First-principles data

VW2N3 (P-6m2) / DFT (PBEsol) / cell length a 2.817 Å / unit cell dimension c 8.333 Å
Mo2SeTe3 (P21/m, monoclinic), sheet, thickness of 2 layers / rev-vdW-DF2 / avg. NN distance rNN 2.635 Å / separation of the outermost nuclei along the surface normal 10.61 Å / average layer-to-layer distance 6.946 Å
BiSbTe3 (C2/m, monoclinic), sheet, 1 monolayer / PBE+D3(BJ) / IP 5.1 eV
Na2AuSb (Cmcm, orthorhombic) / DFT (r2SCAN) (remark: doubtful: it includes the strain energy of another functional's geometry) / formation enthalpy -0.5 eV/atom
GaAlB2N4 (Amm2), neutral N vacancy (next to 2 Al and 2 B), 32-atom cell / DFT (LDA) / total spin magnetic moment of the cell 0.992 μ_B / maximum spin magnetic moment on a single atom 0.059 μ_B
Mg3FeB8 (Cmmm, orthorhombic), neutral magnesium vacancy (V_Mg) (site 1 of 2), pure-element reservoirs, 24-atom supercell / DFT (PBE) / formation energy 1.9 eV
CsCl-type ZrRu / DFT (PBE) / DOS within ~0.4 eV of EF 0.369 states/eV per atom / directionally averaged bare plasma frequency 4.688 eV / (ρλ)_avg over directions 17.07 10⁻¹⁶ Ω m²
α-quartz silicon(IV) oxide (P3221, trigonal), (0001) face, 10.9 Å thick layer / LAK / IP 8.7 eV [measured: SiO2 (amorphous): ionisation energy = 9.4 eV]